How well do first-principles methods describe Ca11InSb9 (Iba2)?

Density
- calculated, r²SCAN+rVV10: 4.43 g/cm³
- lab: 4.38 g/cm³ (orthorhombic, X-ray density)